First-principles data

cubic NaTaO3 in Pm-3m, +1.5% shear strain between [110] and [001] by vdW-DF-C09 → average electron effective mass 0.39 mₑ
InGaO3 in Cm, -3.6% uniaxial strain along [010], other dimensions held by DFT-PBE → average electron effective mass 0.19 mₑ
Sr2HfTiO6 in Amm2, #38, +3% shear strain between [001] and [100] by DFT (r2SCAN) → average electron effective mass 1.95 mₑ
YAl3Ga2N6 in P3m1 by DFT (r2SCAN) → average electron effective mass 0.51 mₑ
HfO2 in Pca21, +3% biaxial strain in the (001) plane by SCAN → average electron effective mass 1.91 mₑ
chromatite (CaCrO4), -0.75% biaxial strain in the (001) plane by mBJ → average electron effective mass 2.28 mₑ
Cs2LiSbI6 in Fm-3m, #225 by DFT (r2SCAN) → average electron effective mass 0.36 mₑ
pre-perovskite PbTiO3, +2% uniaxial strain along [001] by DFT (LDA) → average electron effective mass 1.03 mₑ
In4GaScN6 in Cm, #8, on the lattice of In4GaAlN6 by optB88-vdW → average electron effective mass 0.17 mₑ
KScHf2O6 in Amm2, #38 by DFT (r2SCAN) (remark: doubtful) → average electron effective mass 2.68 mₑ
Ca3ZrSn2O9 in Cmmm, #65, on the lattice of Pb3ZrSn2O9 by DFT (r2SCAN) → average electron effective mass 0.32 mₑ
SeTiO4 in Cmmm, #65 by DFT-PBEsol → average electron effective mass 0.35 mₑ
elpasolite K2NaAlF6, -2% biaxial strain in the (111) plane by DFT-PBE → average electron effective mass 0.54 mₑ
Sr2HfGeO6 in Fm-3m, #225 by DFT (r2SCAN) → average electron effective mass 0.89 mₑ
Pb2ZrHfO6 in R3m, #160, +1.6% uniaxial strain along [0001] by GLLB-SC → average electron effective mass 0.41 mₑ
GaAlBN3 in P3m1, #156 by DFT-PBE → average electron effective mass 0.36 mₑ
rosiaite-type PbSb2O6, +0.8% biaxial strain in the (10-10) plane by DFT (r2SCAN) → average electron effective mass 0.41 mₑ
MoO3, sheet, +3% biaxial strain in its plane by DFT-PBEsol → average electron effective mass 0.95 mₑ
Ba2CaHf3O9 in Amm2, #38 by LAK → average electron effective mass 0.65 mₑ
Zr2HfSiO8 in Cmm2, #35 by mBJ → average electron effective mass 1.23 mₑ
CaAl2HfO6 in P4/mmm, #123 by DFT (LDA) → average electron effective mass 0.53 mₑ
ZnPbSn2O6 in Cm, #8 by DFT-PBE → average electron effective mass 0.44 mₑ
WMoS4 in R3m, #160, -2.4% biaxial strain in the (0001) plane by GFN1-xTB (tight binding) (remark: doubtful: it relaxed to a cell whose proportions differ from the given one's by over 8%) → average electron effective mass 1.09 mₑ
columbite TiO2, -1% uniaxial strain along [010] by vdW-DF-cx (remark: doubtful) → average electron effective mass 1.97 mₑ [observed: unstrained TiO2 (anatase, I41/amd): electron mass 1 m_e (single crystal)]